Y2Rh3Si (yttrium rhodium silicide) (space group P63/mmc, no. 194) by DFT-HSE06 (remark: doubtful: it includes the strain energy of another functional's geometry) → formation enthalpy -1.1 eV per atom
Mg2B (space group C2/m) by DFT-PBEsol (remark: doubtful: it relaxed to a cell whose proportions differ from the given one's by over 8%) → formation enthalpy -0.1 eV per atom
Hf-Mo-Pd compound Hf2MoPd (space group Fm-3m, no. 225) by DFT-r2SCAN → formation enthalpy -0.4 eV per atom
CuSbSe (space group P213, no. 198) by DFT-r2SCAN → formation enthalpy -0.1 eV per atom
La2CoGe2 (lanthanum cobalt germanide) (space group C2/m, no. 12) by BEEF-vdW (remark: doubtful: it includes the strain energy of another functional's geometry) → formation enthalpy -0.6 eV per atom
Ba5Ta4O15 (space group P-3m1) by DFT-HSE06 (remark: doubtful: it includes the strain energy of another functional's geometry) → formation enthalpy -3.1 eV per atom
PbClI (space group P4/nmm, no. 129) by r2SCAN+rVV10 → formation enthalpy -1.2 eV per atom
Sc6PtTe2 (scandium platinum telluride) (space group P-62m, no. 189) by r2SCAN+SOC (remark: doubtful: it includes the strain energy of another functional's geometry) → formation enthalpy -1.0 eV per atom